* MgHf2B6 (P6/mmm, No. 191): r2SCAN meta-GGA energy of formation -0.76 eV per atom